DFT results

## Nb3Al [Pm-3n]
PBEsol on rescaled r2SCAN geometries results
remark: not checked against measurements
bulk ballistic conductance per unit area along [10-1] at 300 K: 0.994 ×10¹⁵ S/m²